First-principles data

bare beta-Ga2O3(010), top Ga atom (originally bonded to 3 O) carrying 1 Me2amd (the surface has 1 H on its O atoms; Me2amd = N,N'-dimethylacetamidinate), 1.37 nm² surface cell / r2SCAN+rVV10 (remark: the surface is metastable, as it has a lower form) / atoms-in-molecules (AIM) Bader charge of Ga: 1.91 e / overall QTAIM (Bader) charge of the ligands: -0.48 e / outward shift of the Ga atom: 0.36 Å / minimum Ga-surface bond length: 1.79 Å / remaining back-bond count of the Ga atom to the surface: 3